free-standing (100) slab of polar orthorhombic (Pca21) ZrO2 with 6 cation layers, Sm-doped in the outermost cation plane, 2 Zr replaced and 1 O removed per 1×2 cell of 51 Å², no adsorbates, polar axis c
functional: r2SCAN+rVV10
remark: not checked against measurements; the doped film is only metastable
Sm substitution energy, bixbyite-structure Sm2O3 consumed and monoclinic ZrO2 produced: 0.036 eV per Sm
change in vacuum-level discontinuity on dopant incorporation (surface near the dopants minus remote surface): -1.41 eV